Computed values

* Mo3S2Se4, neutral sulfur vacancy (site 1 of 2) in a sheet, 27 atoms per supercell: DFT (PBEsol) calculated maximum gap around the Fermi energy 0.849 eV, calculated ε(lowest unoccupied) − ε(highest occupied) 0.849 eV
* Ba2TaS2Se2 [I4/mmm]: hybrid DFT (HSE06) (remark: doubtful: it includes the strain energy of another functional's geometry) ΔHf -1.77 eV/atom
* trigonal Mg2CaAsSb [P3m1, No. 156], neutral magnesium self-interstitial, 45 atoms per supercell: DFT (r2SCAN) total magnetic moment per cell 0.000 μ_B, maximum spin magnetic moment on a single atom 0.000 μ_B
* CaIr2GaSi [P4/nmm], (100) surface, 8.2 Å film: SCAN+rVV10 vacuum work function 4.29 eV
* hexagonal magnesium nickel arsenide (Mg2Ni3As) [P63/mmc, No. 194], silver substitutional on magnesium, 1-in-12 replacement: DFT (r2SCAN) unit cell dimension a 4.978 Å, unit-cell parameter c 7.475 Å, average of the 16 shortest interatomic distances from the doping site 2.868 Å, change in cell volume per atom -0.019 %
* orthorhombic magnesium copper oxide (MgCu3O4) [Cmmm, No. 65]: TPSS magnetic moment per atom 0.17 μ_B/atom
* triclinic HfBr2I2 [P-1, No. 2], tellurium substitutional on iodine, 1-in-12 replacement: PBE0 (remark: doubtful) calculated maximum gap around the Fermi energy 2.123 eV
* tetragonal ordered In0.875Ga0.125As [I-4m2, No. 119], phosphorus substitutional on arsenic (next to 4 In), 1-in-16 replacement: DFT (r2SCAN) calculated ε(lowest unoccupied) − ε(highest occupied) 0.118 eV
* L12 AuCu3 [Pm-3m], Pt substituting for Cu, 1 in 24: MACE-MPA-0 (machine-learned potential) substitution energy -0.24 eV
* monoclinic Ba-Cu-Au compound Ba4Cu2Au [C2/m, No. 12]: DFT (r2SCAN) density of states N(E) averaged over approximately EF ± 0.4 eV 0.763 states/eV per atom, GH 9.39 GPa, Young's modulus (Voigt–Reuss–Hill average) 24.09 GPa, Poisson's ratio (Voigt–Reuss–Hill average) 0.283, isotropic aggregate VP 2.416 km s⁻¹, polycrystalline transverse sound velocity 1.329 km s⁻¹
* tetragonal ordered ZnSe0.25S0.25Te0.5 [I-4, No. 82]: SG4 hole effective mass (harmonic mean over directions) 0.259 m₀, GH 26.26 GPa, Young's modulus (Voigt–Reuss–Hill average) 68.74 GPa, highest phonon frequency at q = 0 for the cell used in the calculation 292.4 1/cm, alloy formation enthalpy from the I-42d parent compounds Zn2SeTe and Zn2STe 1.136 meV/atom, Poisson's ratio (Voigt–Reuss–Hill average) 0.309
* PtNi2Cu3 [P-6m2], (11-20) surface, 5.2 Å film: DFT (PBEsol) vacuum work function 4.85 eV
* monoclinic tantalum nickel silicide (Ta2NiSi2) [C2/m, No. 12]: MACE-MPA-0 (machine-learned potential) bulk modulus K 237 GPa
* Mo2Ir3Rh3 [P-6m2]: DFT (r2SCAN) unit cell dimension a 5.481 Å, unit-cell parameter c 4.364 Å
* cubic sodium palladium hydride (Na2PdH6) [Fm-3m, No. 225], (111)-oriented surface, 8.3 Å slab: r2SCAN-L electron affinity (EA) 2.39 eV
* trigonal Ca-Pd-Sn compound Ca2Pd6Sn (0001) [P-3m1, No. 164], 17.9 Å slab: DFT (PBEsol) surface formation energy 1.10 J m⁻²
* monoclinic palladium bismuth phosphide (Pd8BiP3) [Cm, No. 8]: hybrid DFT (HSE06) density of states N(E) averaged over approximately EF ± 0.4 eV 0.254 states/eV per atom
* monoclinic Cs4HCl2Br [P2/m, No. 10], neutral chlorine vacancy (site 2 of 2), 32-atom simulation cell, with respect to the elemental phases: hybrid DFT (HSE06) (remark: doubtful: it includes the strain energy of another functional's geometry) formation enthalpy 4.48 eV
* orthorhombic CrTi2CN2 (001) [Immm, No. 71], 13.3 Å slab: HISS calculated VBM–CBM gap 0.00 eV
* ScHf2Al9 [P4/mmm]: DFT (r2SCAN) unit cell dimension a 4.073 Å, unit-cell parameter c 12.17 Å
* tetragonal Fe-Pt-Pd compound FePt4Pd [P4/mmm, No. 123]: MACE-MPA-0 (machine-learned potential) lowest zone-centre optic mode frequency (negative when imaginary) 55.98 1/cm
* NiAu2Zn2 [C2/m]: DFT (PBEsol) ΔHf -0.15 eV/atom
* tetragonal Au-Cu compound AuCu4 [I4/mmm, No. 139]: PET-OMat-S (machine-learned potential) elastic stiffness constant C44 70.25 GPa, Poisson's ratio (Voigt–Reuss–Hill average) 0.404, isotropic aggregate VP 3.944 km s⁻¹, polycrystalline transverse sound velocity 1.583 km s⁻¹, θD from elastic constants 226.5 K
* cubic Hg3Te2Cl2 [I213, No. 199], arsenic substitutional on tellurium, 1-in-8 replacement: r2SCAN+D4 substitution energy 1.42 eV
* tetragonal Pd-Sn compound Pd3Sn [I4/mmm, No. 139], neutral interstitial hydrogen, 32 atoms per supercell: hybrid DFT (HSE06) density of states N(E) averaged over approximately EF ± 0.4 eV 0.277 states/eV per atom
* monoclinic Nb-Au compound Nb4Au (100) [C2/m, No. 12], 13.4 Å slab: DFT (r2SCAN) surface formation energy 3.23 J m⁻²
* monoclinic indium gold antimonide (InAu5Sb2) [P21/m, No. 11], (100)-oriented surface, 9.7 Å slab: WC vacuum work function 4.45 eV
* TaSn2S2Se4 [C2/m], sheet, 1 layer: SG4 density of states N(E) averaged over approximately EF ± 0.2 eV 0.185 states/eV per atom
* tetragonal Pt-Pd-Sn compound Pt6PdSn [P4/mmm, No. 123], neutral tin-on-platinum antisite (next to 4 Pd and 8 Pt), 32 atoms per supercell: MS-B86bl density of states N(E) averaged over approximately EF ± 0.4 eV 0.897 states/eV per atom
* Al4TeS3 [Pm-3m]: PET-OMat-S (machine-learned potential) cell volume per atom 19.8 A^3/atom
* tetragonal palladium silver telluride (Pd5Ag2Te) [I4mm, No. 107]: DFT (r2SCAN) unit cell dimension a 6.746 Å, unit-cell parameter c 5.824 Å
* AlAsSiS, sheet: DFT (PBEsol) (remark: doubtful) electron affinity (EA) 4.01 eV